Computed values

## Al_Ga with added F near the a-HfO2/a-InGaZnO4 interface, 1.0 Å into the amorphous InGaZnO4 from interface 1
DFT-HSE06 results
remark: one site in one model; the passivant doesn't stay bonded at the defect; includes a wider rearrangement of the stack; not checked against measurements
energy change on passivation, atoms exchanged with F2 molecules, Fermi level at midgap of amorphous InGaZnO4 (negative if exothermic): -2.37 eV
ΔE of the reaction defect + HF → passivated defect + 1/2 H2 at EF = midgap of amorphous InGaZnO4 (ΔE < 0 exothermic): 0.54 eV

## N on O's site with added F near the interface of amorphous SiO2 on amorphous InGaZnO4 (model 2), 1.5 Å into the amorphous InGaZnO4 from interface 1
DFT-HSE06 results
remark: one site in one model; includes a wider rearrangement of the stack; an unsure charge correction; its depth differs with its charge; not checked against measurements
energy change on passivation, atoms exchanged with F2 molecules, Fermi level at midgap of amorphous InGaZnO4 (negative if exothermic): -1.95 eV
ΔE of the reaction defect + HF → passivated defect + 1/2 H2 at EF = midgap of amorphous InGaZnO4 (ΔE < 0 exothermic): 0.95 eV